Computed values

| Crystal | Space group | Case | Functional | Remark | ν at 50% cumulative κL [THz] | Phonon MFP at 50% thermal conductivity accumulation [nm] |
|---|---|---|---|---|---|---|
| cubic ZnTe | - | H replacing Te, charge +1, H relaxed off the site, like an interstitial beside a vacancy, no free-carrier scattering, 1e20 defects/cm³, 300 K, relaxation-time approximation | r²SCAN + T-matrix and Boltzmann transport | this method missed its lab check on dopants that give free carriers; the defect's scattering is probably a little low | 0.84 | 190 |
| beta-Si3N4 | P6_3/m, #176 | Sr replacing Si, charge -2, Sr relaxed off the site, like an interstitial beside a vacancy, no free-carrier scattering, 1e20 defects/cm³, 300 K, relaxation-time approximation | PBEsol (partly with r²SCAN force constants) + T-matrix and Boltzmann transport | the same calculation in r2SCAN missed its lab check on dopants that give free carriers; the defect's scattering is probably a little low; this method makes the pure crystal's conductivity far too high | 3.4 | 100 |
| zinc-blende Ge0.5Si0.5 | F-43m, #216 | interstitial C, ordered model, charge +1, 1 unpaired electron, no free-carrier scattering, 1e20 defects/cm³, 300 K, relaxation-time approximation | PBEsol (partly with r²SCAN force constants) + T-matrix and Boltzmann transport | the same calculation in r2SCAN missed its lab check on dopants that give free carriers; leaves out scattering by the defect's spin or reorientation; from a small supercell, whose images affect the defect strongly; the real, disordered material conducts heat much less well | 1.2 | 740 |
| zinc-blende BP | F-43m | interstitial N, charge -1, no free-carrier scattering, 1e20 defects/cm³, 300 K, relaxation-time approximation | PBEsol (partly with r²SCAN force constants) + T-matrix and Boltzmann transport | the same calculation in r2SCAN missed its lab check on dopants that give free carriers; may not be converged in the phonon mesh; from a small supercell, whose images affect the defect strongly; rough, as an atom is too loosely held to be harmonic | 4.0 | 770 |
| diamond-cubic Ge | - | I substitutional, charge +1, no free-carrier scattering, 1e20 defects/cm³, 300 K, relaxation-time approximation | r²SCAN + T-matrix and Boltzmann transport | this method missed its lab check on dopants that give free carriers; rough, as its electronic state depends on the k-points; sensitive to a small gap between the defect's levels | 0.91 | 700 |
| monoclinic Ga2O3 | - | Pb replacing Ga, octahedral Ga site, charge +1, no free-carrier scattering, 1e20 defects/cm³, 300 K, relaxation-time approximation | PBEsol (partly with r²SCAN force constants) + T-matrix and Boltzmann transport | the same calculation in r2SCAN missed its lab check on dopants that give free carriers; the defect's scattering is probably a little low | 2.0 | 46 |
| zinc-blende ZnSe | F-43m | Sn on Se's site, neutral, 2 unpaired electrons, 1e20 defects/cm³, 300 K, relaxation-time approximation | r²SCAN + T-matrix and Boltzmann transport | this method missed its lab check; leaves out scattering by the defect's spin or reorientation; rough, as its electronic state depends on the k-points; rough, as a distortion around the defect is nearly unstable | 2.1 | 45 |
| MgO | Fm-3m, #225 | interstitial Fe, charge +3, 5 unpaired electrons, no free-carrier scattering, 1e20 defects/cm³, 300 K, relaxation-time approximation | PBEsol (partly with r²SCAN force constants) + T-matrix and Boltzmann transport | the same calculation in r2SCAN missed its lab check on dopants that give free carriers; the defect's scattering is probably a little low; leaves out scattering by the defect's spin or reorientation | 6.1 | 18 |
| 3C-SiC | F-43m | Ca on C's site, charge +2, Ca relaxed off the site, no free-carrier scattering, 1e20 defects/cm³, 300 K, relaxation-time approximation | PBEsol (partly with r²SCAN force constants) + T-matrix and Boltzmann transport | the same calculation in r2SCAN missed its lab check on dopants that give free carriers; the defect's scattering is probably a little low; may not be converged in the phonon mesh; from a small supercell, whose images affect the defect strongly | 1.8 | 3200 |
| monoclinic HfO2 | P2_1/c, #14 | Mg replacing Hf, charge +1, 1 unpaired electron, no free-carrier scattering, 1e20 defects/cm³, 300 K, relaxation-time approximation | HSE06 (partly with r²SCAN force constants) + T-matrix and Boltzmann transport | the same calculation in r2SCAN missed its lab check on dopants that give free carriers; the defect's scattering is probably a little low; leaves out scattering by the defect's spin or reorientation; the host's anharmonic force constants fit less well than usual | 2.1 | 28 |
| ZnInGaO4 | R3m | B on In's site, ordered model, charge +3, 1 unpaired electron, B relaxed off the site, no free-carrier scattering, 1e20 defects/cm³, 300 K, relaxation-time approximation | HSE06 (partly with r²SCAN force constants) + T-matrix and Boltzmann transport | the same calculation in r2SCAN missed its lab check on dopants that give free carriers; the defect's scattering is probably a little low; leaves out scattering by the defect's spin or reorientation; the real, disordered material conducts heat much less well | 1.3 | 220 |
| zinc-blende GaP | F-43m | Ru on Ga's site, charge +1, no free-carrier scattering, 1e20 defects/cm³, 300 K, relaxation-time approximation | HSE06 (partly with r²SCAN force constants) + T-matrix and Boltzmann transport | the same calculation in r2SCAN missed its lab check on dopants that give free carriers; the defect's scattering is probably a little low; from a small supercell, whose images affect the defect strongly | 1.9 | 830 |
| wurtzite ZnO | P63mc | Mn on Zn's site, neutral, 5 unpaired electrons, 1e20 defects/cm³, 300 K, relaxation-time approximation | r²SCAN + T-matrix and Boltzmann transport | this method missed its lab check; leaves out scattering by the defect's spin or reorientation | 2.2 | 110 |